DFT results

compound  space group  functional  remark  result
ZrAg3Si  Cmcm  r²SCAN  -  volume 17.6 Å³/atom
Li₂ReI₆  P-31m, trigonal  r²SCAN  -  largest atomic moment 1.99 μB; magnetisation 0.00 T; lead of parallel spins over the best other order -39.9 meV per magnetic atom
CaRu₂Si  Pmma, orthorhombic  r²SCAN  -  energy of formation -0.15 eV/atom
GdNbSiN4  Pna21  r²SCAN  -  density 5.98 g/cm³; energy above competing phases 90 meV/atom; cohesive energy 6.24 eV/atom
Cu₂WS₇(11-1)  Cm, monoclinic  r2SCAN+D4  perhaps lowered by a distortion  surface energy 0.50 J/m2
Sb₂Se₃  C2/m, monoclinic  r2SCAN+rVV10  -  net moment 0.00 μB/atom
2H delafossite CuCoO₂  -  r2SCAN+U  -  energy of formation -1.06 eV/atom
WCuSi  P4/nmm  r²SCAN  -  energy above competing phases 55 meV/atom; states at Fermi level 0.24 per eV per atom
chalcopyrite CdSnSb₂  -  r2SCAN with spin-orbit coupling  -  inversion energy by r2SCAN (negative if inverted) -0.26 eV
S  C2, monoclinic  rev-vdW-DF2  -  computed least direct gap 2.29 eV
Ni₄Pd₃Cu  P4/mmm, tetragonal  r²SCAN  -  energy above competing phases 41 meV/atom; states at Fermi level 0.72 per eV per atom
KBaFeRu₃As₄  Pmm2, orthorhombic  r²SCAN  -  energy of formation -0.59 eV/atom
Sc2TiSnO6  P-1  r2SCAN+rVV10  -  energy of formation -3.24 eV/atom
L12 Pd₃Pb  -  r²SCAN  -  shear modulus 50 GPa; Young's modulus 134 GPa
Co₂Ti₃V(PO₄)₆  R3, rhombohedral  r2SCAN+U  the magnetic order is undecided  largest atomic moment 2.68 μB; magnetisation 0.08 T; lead of parallel spins over the best other order 0.0 meV per magnetic atom
Bi₂Ni₂S₅  P3, trigonal  r2SCAN+rVV10  -  volume 21.1 Å³/atom